1. N at the asymmetric 52.2° grain boundary (3 -4 0)/(2 -11 10) (Σ75) in bcc Mo, lowest arrangement found, 5.37 solute atoms per nm²: DFT (PBEsol) (remark: not checked against measurements) segregation energy per solute, mean, from its most favourable site in bulk Mo (negative if bound) -1.91 eV